DFT results

BaAu2InBi intermetallic in I-4m2, No. 119 was studied in HISS+SOC, where its near-Fermi-level density of states (DOS, window half-width ≈ 0.2 eV) equals 0.407 states/eV per atom. Within r²SCAN, the (10-10) face of Ca2Mg3Ir intermetallic in P6_3/mmc, No. 194 (5.1 Å thick layer) is found to have a mean nearest-neighbor separation of 2.944 Å, a distance between the top and bottom atomic planes of the slab of 3.253 Å and a shortest nearest-neighbor distance of 2.769 Å. Neutral Va(Sc) (next to 2 Sc, 2 Si and 10 Zn) in scandium zinc silicide (Sc2Zn3Si) in Fmmm, No. 69 (36-atom supercell, elemental reference states) was studied in r²SCAN, where its formation energy equals 2.76 eV. Within OFR2, Al substituting for Si (10-fold site) in Y5Si3 in Fmmm (1 in 12) is found to have a near-Fermi-level density of states (DOS, window half-width ≈ 0.4 eV) of 1.051 states/eV per atom.